DFT results

1. MnSn2O6 in P42/mnm: r2SCAN+U density of states effective mass for electrons 2.1 m_e, N_C (300 K) 7.9e+19 cm⁻³, CB1–CB2 separation within the CBM spin channel 0.00 eV, energy distance to the bottom of the conduction band of opposite spin 1.01 eV, m_h* 1.6 m_e, density-of-states mass m_d* for holes 1.0 m_e
2. La4Hf3O12 in No. 2: r2SCAN elastic stiffness C11 259 GPa, elastic stiffness C12 124 GPa, elastic stiffness C13 115 GPa, elastic stiffness C22 224 GPa, elastic stiffness C23 114 GPa, elastic stiffness C33 229 GPa
3. Li2AtBr in No. 156: r2SCAN+rVV10 density of states effective mass for electrons 0.33 m_e, N_C (300 K) 4.8e+18 cm⁻³, splitting between the lowest and second-lowest conduction bands 1.84 eV, m_h* 1.3 m_e, density-of-states mass m_d* for holes 3.7 m_e, N_v at 300 K 1.8e+20 cm⁻³
4. Ba2MoO5 in P1: r2SCAN electron effective mass along the a axis 3.2 m_e, electron effective mass along [010] 9.4 m_e
5. Cu3AgAu4 in No. 51: r2SCAN d_NN(Cu–Au) 2.69 Å, d_NN(Ag–Au) 2.77 Å
6. YPd4Au3 in No. 51: r2SCAN DOS at E_F with SOC 0.32 per eV per atom
7. YBi7Ti6O24 in No. 1: r2SCAN V_zz at the Y nucleus -3.91 ×10²¹ V/m², EFG asymmetry (Y) 0.60
8. YPt2In3 in No. 191: r2SCAN volume 21.2 Å^3/atom
9. CaPdSn in No. 62, 119Sn Mössbauer spectrum: r2SCAN Sn Mössbauer isomer shift with respect to CaSnO3 or SnO2 1.83 mm/s, Sn quadrupole splitting -1.00 mm/s, V_zz at the Sn nucleus 11.5 ×10²¹ V/m², EFG asymmetry (Sn) 0.57
10. CaMg4Au5 in No. 123: r2SCAN ε″ (interband, 3 eV) 3.3, ε″ (interband, 5 eV) 3.2
11. CaCo2Mn4O12 in No. 5: HSE06 magnitude of the largest Mn magnetic moment within atomic spheres 2.63 Bohr magnetons
12. BaRu4As12 in Im-3: r2SCAN CIELAB lightness 74, color coordinate a* -3, CIELAB b* -3, C* value in CIELAB color space 4